A sheet of S₄SnZr was studied in LDA (remark: doubtful: the gap is so narrow that the bands may be crossed or inverted), where its theoretical direct gap E_g,dir equals 0.808 eV. lead metasilicate [R32, #155] was studied in HSE, where its theoretical direct gap E_g,dir equals 1.702 eV.